{"formula": "TiW7", "sg": "P4/mmm", "case": "(201) facet", "xc": "DFT (r2SCAN)", "surface energy per unit area [J/m2]": 3.70}
{"formula": "Th4Pd15Cd", "sg": "P4/mmm", "case": "(113) facet", "xc": "DFT (r2SCAN)", "surface energy per unit area [J/m2]": 1.49}
{"formula": "Cd2Sn2As3P", "sg": "C2", "case": "(101) surface", "xc": "r2SCAN+rVV10", "surface energy per unit area [J/m2]": 0.74}
{"formula": "InGeSe3", "sg": "P-31m", "case": "(0001) facet", "xc": "r2SCAN+rVV10", "surface energy per unit area [J/m2]": 0.14}
{"formula": "CaSbS2Br", "sg": "C2/m", "case": "(201) facet", "xc": "r2SCAN+rVV10", "surface energy per unit area [J/m2]": 0.37}
{"formula": "Cs5AgO2Te", "sg": "P4/mmm", "case": "(101) facet", "xc": "DFT (r2SCAN)", "remark": "may be polar", "surface energy per unit area [J/m2]": 0.24}
{"formula": "Sr4PbO6", "sg": "R-3c", "case": "(11-23) facet", "xc": "DFT (r2SCAN)", "surface energy per unit area [J/m2]": 0.96}
{"formula": "Mn6GeSi", "sg": "P4/mmm", "case": "(112) facet", "xc": "DFT (r2SCAN)", "surface energy per unit area [J/m2]": 1.60}
{"formula": "POBr2F", "sg": "Pnma", "case": "(011) surface", "xc": "r2SCAN+rVV10", "surface energy per unit area [J/m2]": 0.09}
{"formula": "Co2SiO4 (cobalt orthosilicate)", "sg": "Imma", "case": "(001) facet", "xc": "DFT (r2SCAN)", "surface energy per unit area [J/m2]": 1.21}
{"formula": "rock salt lanthanum bismuthide", "case": "(100) facet", "xc": "DFT (r2SCAN)", "surface energy per unit area [J/m2]": 0.51}
{"formula": "NaZn2GaSe4", "sg": "I-4", "case": "(101) facet", "xc": "r2SCAN+rVV10", "remark": "may be polar", "surface energy per unit area [J/m2]": 0.57}
{"formula": "Th2Cu2Sn", "sg": "Cmmm", "case": "(111) facet", "xc": "r2SCAN+rVV10", "surface energy per unit area [J/m2]": 1.41}
{"formula": "Na4SiO4 (sodium orthosilicate)", "sg": "P-1", "case": "(31-2) facet", "xc": "DFT (r2SCAN)", "surface energy per unit area [J/m2]": 0.66}
{"formula": "Al4SiC4", "sg": "P63mc", "case": "(20-21) surface", "xc": "r2SCAN+rVV10", "remark": "may be polar", "surface energy per unit area [J/m2]": 2.26}
{"formula": "Sc3Au4Zn2", "sg": "Amm2", "case": "(120) facet", "xc": "DFT (r2SCAN)", "surface energy per unit area [J/m2]": 1.24}